Simulation summary

When the band of the antisymmetric C-H stretch of CH3 bonded to N (mixed with the antisymmetric C-H stretch of CH3 bonded to C; the higher in wavenumber of 2 such; 2 modes per cell) at the reacting site before the step (O)2Hf(NEtMe)2* + H2O → (O)2Hf(NEtMe)(OH)* + HNEtMe (earlier: Hf(NEtMe)4 binds at O-H and loses NEtMe as HNEtMe, then the grafted group loses NEtMe as HNEtMe to another O-H) on SiO$_{2}$ (amorphous, surface OH: 4.1 nm⁻²) (1.5 nm² cell) is calculated with GGA-PBEsol (remark: such values missed their lab check in r2SCAN+rVV10; one small patch, and a learned potential made the glass), the mean harmonic wavenumber weighted by IR intensity is 3026 cm^-1.